First-principles data

Our DFT code (r2SCAN) run on In2PAs on AlGa3Sb4 at +0% strain, cation first (remark: positive if it keeps its carrier in the second material) finished: valence band offset = 0.490 eV, offset between the conduction band minima = -0.721 eV
HSE06 with PBE spin-orbit shift and PBE potential alignment run on AlSb on AlGa3Sb4 at −0.6% strain, cation first (remark: positive if it keeps its carrier in the second material) finished: valence band offset = 0.287 eV, offset between the conduction band minima = 0.318 eV
VASP (LAK) run on cation-first MgZnCd2Se4-on-InAs heterojunction at a strain of +0.9% (remark: positive if it keeps its carrier in the second material) finished: valence band offset = 1.24 eV, offset between the conduction band minima = 0.164 eV
VASP (LAK) run on anion-first Ga2In2PAs3/Ga4AsSb3 interface with Ga4AsSb3 under −1% strain (remark: positive if it keeps its carrier in the second material) finished: valence band offset = 0.558 eV, offset between the conduction band minima = 0.0715 eV
VASP (LAK) run on cation-first Al2AsSb-on-GaIn3As4 heterojunction at a strain of +0% (remark: positive if it keeps its carrier in the second material) finished: valence band offset = -0.0612 eV, offset between the conduction band minima = 0.635 eV
Our DFT code (r2SCAN) run on anion-first In2PAs/AlGaSb2 interface with AlGaSb2 under −1.8% strain (remark: positive if it keeps its carrier in the second material) finished: valence band offset = 0.552 eV, offset between the conduction band minima = -0.613 eV
VASP (LAK) run on AlSb on GaInPAs at +0.9% strain, cation first (remark: positive if it keeps its carrier in the second material) finished: valence band offset = -0.766 eV, offset between the conduction band minima = 0.433 eV
Our DFT code (PBE) run on cation-first GaInAs2-on-InAs heterojunction at a strain of −0.5% (remark: positive if it keeps its carrier in the second material) finished: valence band offset = -0.118 eV, offset between the conduction band minima = 0.0148 eV
VASP (LAK) run on MgZnCd2Se4 on GaInAs2 at +0.9% strain, cation first (remark: positive if it keeps its carrier in the second material) finished: valence band offset = 1.46 eV
VASP (PBE) run on cation-first GaIn3P2As2-on-AlGa3As2Sb2 heterojunction at a strain of +0.8% (remark: positive if it keeps its carrier in the second material) finished: valence band offset = 0.396 eV, offset between the conduction band minima = -0.215 eV
VASP (LAK) run on anion-first Ga3InPAs3/AlGa3As2Sb2 interface with AlGa3As2Sb2 under −1% strain (remark: positive if it keeps its carrier in the second material) finished: valence band offset = 0.346 eV, offset between the conduction band minima = 0.0310 eV
VASP (PBE) run on In4PAs3 on AlGa3Sb4 at +0.6% strain, anion first (remark: positive if it keeps its carrier in the second material) finished: valence band offset = 0.356 eV, offset between the conduction band minima = -0.778 eV